{"formula": "Ga4SSe3", "sg": "P3m1", "case": "neutral missing S atom, 32-atom cell, chemical potentials of the pure elements", "xc": "PBE+D3(BJ)", "energy of formation [eV]": 3.3}